Calculated properties

formula & space group & case & functional & remark & result & experimental value \\
\hline
PbTe & P6$_{3}$/mmc & +1% uniaxial strain along [0001] & PBEsol0 & - & calculated E$_{g}$ 1.04 eV & unstrained PbTe (face-centred cubic): band gap = 0.29 eV \\
Fe$_{2}$InY$_{2}$ & Cmmm & - & DFT (PBEsol) & without LO-TO splitting & highest optical phonon frequency at Γ 348 cm⁻¹ & - \\
Li2TaBiO6 & R3 & +1.5% shear strain between [0001] and [11-20] & SevenNet-0 (machine-learned potential) & - & ΔE vs. the undeformed cell 0.568 meV atom⁻¹; shear stress component 1.057 GPa & - \\
C4H12AgN2O6 & C2/c & - & rVV10 & without LO-TO splitting & highest optical phonon frequency at Γ 3363 cm⁻¹ & - \\
Cs$_{2}$MgSi & Cmcm & - & hybrid DFT (HSE06) & - & calculated E$_{g}$ 0.69 eV & - \\
stannite Cu2ZnSiTe4 & I-42m & +1.6% biaxial strain in the (001) plane & SevenNet-l3i5 (machine-learned potential) & - & volume 27.5 Å³ per atom & - \\
ordered Ge$_{0.875}$Si$_{0.125}$C & R3m & at 0.5 GPa & r2SCAN+rVV10 & - & a-axis lattice constant 2.974 angstrom; c-axis lattice parameter 76.68 angstrom; ρ 5.365 g/cm³; average nearest-neighbor distance ⟨d$_{NN}$⟩ 1.911 angstrom; shortest Ge–X distance (X in the first shell) 1.880 angstrom; longest Ge bond length in the first coordination shell 2.974 angstrom & - \\
MnRu$_{2}$Zn & Fm-3m & - & MACE-MPA-0 (machine-learned potential) & not the ground state & v$_{L}$ (polycrystal) 5.741 km/s; polycrystalline shear wave velocity 2.969 km/s; θ$_{D}$ from the mean sound velocity 415.9 K & - \\